orthorhombic SbTaN<sub>2</sub>O [#69] was studied in GGA-PBEsol (remark: doubtful: the gap is so narrow that the bands may be inverted), where its electron effective mass m* equals 0.20 m_0.
Within HSE06@PBE, a freestanding sheet of HfSn<sub>3</sub>S<sub>8</sub> (biaxial strain ε<sub>∥</sub> = -1%) is found to have an ionization potential of 7.27 eV.
rhombohedral ordered LiTa<sub>0.5</sub>Nb<sub>0.5</sub>O<sub>3</sub> [#148] was studied in MACE-MPA-0 (machine-learned potential), where its minimum optical phonon frequency ω<sub>min</sub> at the Γ point (imaginary modes negative) equals -115.8 1/cm.
tetragonal ordered MgS<sub>0.5</sub>Se<sub>0.5</sub> [#115] was studied in GGA-PBEsol, where its static relative permittivity equals 7.0.
fcc Ni was studied in rev-vdW-DF2, where its bulk elastic modulus equals 207 GPa. In the lab, Ni (Fm-3m) shows a bulk modulus of 183 GPa (polycrystal, 293 K).
Within HSE06, trigonal ordered Cd<sub>0.5</sub>Mg<sub>0.5</sub>S<sub>0.5</sub>Se<sub>0.5</sub> [#156] (+1.5% uniaxial strain parallel to [1-100]) is found to have a theoretical direct band gap of 2.126 eV.
Within PET-MAD-S 1.6 (machine-learned potential), monoclinic ordered Zr<sub>0.5</sub>Ti<sub>0.5</sub>Si<sub>0.5</sub>Ge<sub>0.5</sub> [#6] (remark: without LO-TO splitting) is found to have a highest optical phonon frequency at Γ of 369 1/cm.
Within LDA, trigonal ordered InSe<sub>0.875</sub>S<sub>0.125</sub> [#156] (remark: doubtful: the gap is so narrow that the bands may be crossed or inverted) is found to have a theoretical direct band gap of 0.095 eV.
Within LDA, trigonal Ge<sub>3</sub>C [#156] (+1.6% (0001) biaxial strain) is found to have a near-Fermi-level density of states (DOS, window half-width ≈ 0.2 eV) of 0.183 states/eV per atom.
monoclinic CuMn<sub>2</sub>BiSe<sub>4</sub> [#8] (uniaxial ε_[010] = +2%, ε<sub>⊥</sub> = 0) was studied in GGA-PBEsol, where its theoretical bandgap equals 0.39 eV.
HgZnSeTe [P3m1] (on the lattice of CdZnSeTe) was studied in GGA-PBE, where its minimum optical phonon frequency ω<sub>min</sub> at the Γ point (imaginary modes negative) equals 32.23 1/cm.
orthorhombic Na<sub>2</sub>PtO<sub>2</sub> [#71] (+1% uniaxial strain parallel to [001]) was studied in GGA-PBE (remark: without LO-TO splitting), where its highest optical phonon frequency at Γ equals 526 1/cm.